DFT results

FeNi₃ in #139 / EAM (force field) / energy relative to the P2/m structure: -8.86 meV/atom